Computed values

## cubic Laves phase Al2Lu [Fd-3m]
DFT (PBEsol) results
remark: not checked against measurements
(ħω_p)²: 17.4 eV²

## AuGa2 [Fm-3m]
r²SCAN + SOC results
remark: not checked against measurements
(ħω_p)²: 53.0 eV²

## Mg2Rh [I4/mmm]
r²SCAN + SOC results
remark: not checked against measurements
aa component of the squared intraband plasma frequency, (ħω_p,aa)²: 25.4 eV²
squared Drude plasma frequency (ħω_p)² along c: 40.8 eV²

## fluorite-type PtGa2
r²SCAN + SOC results
remark: not checked against measurements
(ħω_p)²: 65.2 eV²

## LuGa3 [Pm-3m]
r2SCAN meta-GGA results
remark: not checked against measurements
(ħω_p)²: 56.6 eV²

## Ta3AlC2 MAX phase
r2SCAN meta-GGA results
remark: not checked against measurements
aa component of the squared intraband plasma frequency, (ħω_p,aa)²: 3.28 eV²
squared Drude plasma frequency (ħω_p)² along c: 2.32 eV²

## L12 Pt3Ag [Pm-3m]
r2SCAN meta-GGA results
remark: not checked against measurements
(ħω_p)²: 43.0 eV²

## half-Heusler MgAuSn
RPBE results
remark: not checked against measurements
(ħω_p)²: 38.8 eV²